Calculated properties

## Hf1 O4 Ti3 Zr4 (space group P3m1)
DFT-PBEsol results
transverse speed of sound in a polycrystal: 3.564 km/s
elastic Debye temperature: 487.7 K